Compound; Case; Method; Remark; net number of Ru atoms deposited per unit area per cycle at 100 °C [atoms/nm²]; net number of Ru atoms deposited per unit area per cycle at 200 °C [atoms/nm²]
Ru(0001) surface under thermal ALD of Ru with RuCl4 and 1,3-cyclohexadiene supplied in turn; doses: 10 Pa for 2 s then 100 Pa for 10 s, with 5 s purges, chd: 1,3-cyclohexadiene; a mean-field microkinetic model on optB88-vdW//rev-vdW-DF2 (worse than guessing on published processes); "this model missed its lab check; no growth of Ru; that may be false, as this functional puts deposition too far uphill"; 0.00; 0.091